Computed values

According to DFT-HSE06, an O vacancy holding two H in amorphous InGaZnO4 (cooled at 3 K/ps) (8 sampled sites that can trap electrons, Fermi level at the conduction band minimum) (remark: a learned potential made the glass; not checked against measurements) has a sites stable in the +2 charge state, as a share of all sites of 100 %.

At the HISS level, oxygen vacancy in amorphous In–Zn–O (In:Zn = 5:1) (EF = EC, 21 sampled sites capable of trapping electrons) (remark: a learned potential made the glass; not checked against measurements) shows a sites stable in the +2 charge state, as a share of all sites of 52 % and a sites stable in the 0 charge state, as a share of all sites of 48 %.

At the DFT-r2SCAN level, an O vacancy in amorphous In-Zn oxide (In:Zn = 1:2) (26 sampled sites that can trap electrons, Fermi level at the conduction band minimum) (remark: a learned potential made the glass; not checked against measurements) shows a sites stable in the +2 charge state, as a share of all sites of 92 % and a sites stable in the 0 charge state, as a share of all sites of 8 %.

At the HSE06 (relaxed in HSE06) level, oxygen vacancy in amorphous In–Ga–O (In:Ga = 1:1) (EF = EC, 30 sampled sites capable of trapping electrons) (remark: a learned potential made the glass; not checked against measurements) shows a sites stable in the +2 charge state, as a share of all sites of 77 % and a sites stable in the 0 charge state, as a share of all sites of 23 %.

According to HISS, the V_O-2H complex in a-InGaZnO with In:Ga:Zn = 1:1:4 (EF = EC, 6 sampled sites capable of trapping electrons) (remark: a learned potential made the glass; not checked against measurements) has a sites stable in the +2 charge state, as a share of all sites of 67 % and a sites stable in the 0 charge state, as a share of all sites of 33 %.

According to DD-PBE0, the V_O-2H complex in a-InGaZnO with In:Ga:Zn = 2:3:1 (EF = EC, 8 sampled sites capable of trapping electrons) (remark: a learned potential made the glass; not checked against measurements) has a sites stable in the +2 charge state, as a share of all sites of 62 % and a sites stable in the 0 charge state, as a share of all sites of 38 %.

According to DFT-HSE06, oxygen vacancy (V_O) in amorphous indium gallium zinc oxide with In:Ga:Zn = 2:1:3 (EF = EC, 27 sampled sites capable of trapping electrons) (remark: a learned potential made the glass; not checked against measurements) has a sites stable in the +2 charge state, as a share of all sites of 78 % and a sites stable in the 0 charge state, as a share of all sites of 22 %.

According to HSE06 (relaxed in HSE06), oxygen vacancy (V_O) in amorphous indium gallium zinc oxide with In:Ga:Zn = 2:1:1 (EF = EC, 31 sampled sites capable of trapping electrons) (remark: a learned potential made the glass; not checked against measurements) has a sites stable in the +2 charge state, as a share of all sites of 68 % and a sites stable in the 0 charge state, as a share of all sites of 32 %.

According to DFT-HSE06, the V_O-2H complex in a-InGaZnO with In:Ga:Zn = 1:4:1 (EF = EC, 8 sampled sites capable of trapping electrons) (remark: a learned potential made the glass; not checked against measurements) has a sites stable in the +2 charge state, as a share of all sites of 62 % and a sites stable in the 0 charge state, as a share of all sites of 38 %.

At the DD-PBE0 level, an O vacancy holding two H in amorphous In-Ga-Zn oxide (In:Ga:Zn = 3:1:2) (7 sampled sites that can trap electrons, Fermi level at the conduction band minimum) (remark: a learned potential made the glass; not checked against measurements) shows a sites stable in the +2 charge state, as a share of all sites of 100 %.

According to DFT-HSE06, the V_O-2H complex in a-InGaO with In:Ga = 2:1 (EF = EC, 8 sampled sites capable of trapping electrons) (remark: a learned potential made the glass; not checked against measurements) has a sites stable in the +2 charge state, as a share of all sites of 100 %.

According to DFT-HSE06, the V_O-2H complex in a-GaZnO with Ga:Zn = 1:2 (EF = EC, 7 sampled sites capable of trapping electrons) (remark: a learned potential made the glass; not checked against measurements) has a sites stable in the +2 charge state, as a share of all sites of 57 % and a sites stable in the 0 charge state, as a share of all sites of 43 %.

According to DD-PBE0, an O vacancy in amorphous In-Ga-Zn oxide (In:Ga:Zn = 10:1:1) (25 sampled sites that can trap electrons, Fermi level at the conduction band minimum) (remark: a learned potential made the glass; not checked against measurements) has a sites stable in the +2 charge state, as a share of all sites of 72 % and a sites stable in the 0 charge state, as a share of all sites of 28 %.

According to DFT-HSE06, the V_O-2H complex in a-InZnO with In:Zn = 1:1 (EF = EC, 7 sampled sites capable of trapping electrons) (remark: a learned potential made the glass; not checked against measurements) has a sites stable in the +2 charge state, as a share of all sites of 100 %.

At the DFT-HSE06 level, oxygen vacancy (V_O) in amorphous indium gallium zinc oxide with In:Ga:Zn = 4:1:1 (EF = EC, 23 sampled sites capable of trapping electrons) (remark: a learned potential made the glass; not checked against measurements) shows a sites stable in the +2 charge state, as a share of all sites of 96 % and a sites stable in the 0 charge state, as a share of all sites of 4 %.

According to DD-PBE0, the V_O-2H complex in a-InGaZnO with In:Ga:Zn = 5:1:6 (EF = EC, 7 sampled sites capable of trapping electrons) (remark: a learned potential made the glass; not checked against measurements) has a sites stable in the +2 charge state, as a share of all sites of 100 %.